DFT results

When a Si dangling bond with two C back-bonds and one N back-bond near the nitridated SiO₂/4H-SiC(112̄0) interface (0.6 Å into the 4H-SiC from interface 1, total charge 0, reaction: Si• + H2 → Si-H + H) is calculated with RPBE (remark: one path at one site in one model; a doubtful saddle; no saddle lies above both ends; the same calculation in HSE06 missed its lab check), the TS energy referenced to the separated reactants, neutral dangling bond and gas-phase H₂ is 1.15 eV.

We ran r2SCAN+rVV10 on a Si dangling bond back-bonded to three N atoms near the Si₃N₄/GaN(11̄00) interface (5.0 Å into the amorphous Si3N4 from interface 2, total charge 0, reaction: Si• + H2 → Si-H + H) (remark: one path at one site in one model; the released atom ends up bonded, not free; an end point may not be fully relaxed; the bonds that change differ from those named; more than one step, with one saddle converged; not checked against measurements) and found that its TS energy referenced to the separated reactants, neutral dangling bond and gas-phase H₂ is 0.92 eV.